Crystal; Symmetry; System; Method; Remark; Maximum zone-center phonon frequency (no LO-TO splitting) [cm⁻¹]; expt.
orthorhombic HfNi₅; Cmmm; +1.5% isotropic strain within the (100) plane; DFT-r2SCAN; without LO-TO splitting; 259; -
rhombohedral Sb₄Se₃; R-3m; -2% uniaxial deformation along [1-100]; MACE-MPA-0+D3(BJ) (machine-learned potential); without LO-TO splitting; 178; -
Ti2Ge; P63/mmc; on the lattice of Ti2Sn; DFT-r2SCAN; without LO-TO splitting; 246; -
orthorhombic CuLa₂Pt; Amm2; -3.6% isotropic strain within the (100) plane; DFT-PBEsol; without LO-TO splitting; 151; -
tetragonal CuIrMg₄; I422; P = 2.5 GPa; DFT-HSE06; without LO-TO splitting; 313; -
B2GaAl2N5; I-4m2; -; PET-OMAD-S+D3(BJ) (machine-learned potential); without LO-TO splitting; 1047; -
Fe2CoGa; F-43m; -; SevenNet-l3i5 (machine-learned potential); without LO-TO splitting; 205; -
rhombohedral ordered Cd₀.₇₅Hg₀.₂₅Se₀.₂₅Te₀.₇₅; R3m; -; DFT-PBEsol; without LO-TO splitting; 166; -
hexagonal SSeTi; P6₃mc; using the SnSSe cell parameters; HSE06+D3(BJ); without LO-TO splitting; 328; -
LiIrTe2; P-3m1; -; DFT (LDA); without LO-TO splitting; 338; -
monoclinic Al₂AsBi₃GaIn; Pm; -; DFT-r2SCAN; without LO-TO splitting; 308; -
LiNaMoSe4; I-4; -; DFT-PBEsol; without LO-TO splitting; 349; -
rhombohedral BiFeO3; R3c; -2% biaxial strain in the (10-10) plane; PET-OMat-S (machine-learned potential); without LO-TO splitting; 639; unstrained BiFeO3 (R3c): highest zone-centre phonon 598.84 cm⁻¹ (E mode, highest Raman-active mode)
monoclinic Hg₂SSeTeZn; P2₁; -; DFT-PBEsol; without LO-TO splitting; 293; -
tetragonal Ag₂MgS₄Sn; I-42m; -; DFT-PBEsol; without LO-TO splitting; 335; -
Mg3BN3; P63/m; at 12 GPa; DFT-PBEsol; without LO-TO splitting; 1072; -
rock-salt YN; Fm-3m; +3% uniaxial strain along [001]; DFT-HSE06; without LO-TO splitting; 234; -
cubic CHf₃N₃Ta; Pm-3m; -; PET-OMAD-S (machine-learned potential); without LO-TO splitting; 595; -
MoCoAl5; P4/mmm; -; PET-OMat-S (machine-learned potential); without LO-TO splitting; 376; -
rhombohedral ordered ScSe₀.₅S₀.₅; R3m; -; DFT-HSE06; without LO-TO splitting; 353; -
tetragonal Ag₂GeTe₄Zn; I-4; sheared by +2.4% between the [100] and [001] axes; DFT-r2SCAN; without LO-TO splitting; 215; -
monoclinic Ag₂Au; C2/m; -; EAM (force field); without LO-TO splitting; 168; -
tetragonal AlScZr₂; P4/mmm; -; DFT (LDA); without LO-TO splitting; 291; -
orthorhombic indium(I) chloride; Cmcm; (001)-plane biaxial strain: +1.5%, cell clamped out of plane; DFT-r2SCAN; without LO-TO splitting; 132; -